| formula | case | functional | remark | highest occupied orbital energy of the initial slab on the absolute vacuum scale [eV] | lowest unoccupied level of the slab relative to the vacuum level before reaction [eV] | dipole change Δμ per cell along the outward surface normal (TS minus starting surface) [e Å] |
|---|---|---|---|---|---|---|
| α-cristobalite SiO2(101) with 4.9 × 10¹⁴ NH2 cm⁻² | etch step (*O)SiF3 + HCl(g) → *OH + SiClF3(g) (HCl breaking the last Si-O back bond; once the site has reacted with 2 HF), 1.63 nm² surface cell | r²SCAN+rVV10 | the surface is metastable, as it has a lower form | -6.18 | -0.70 | -0.37 |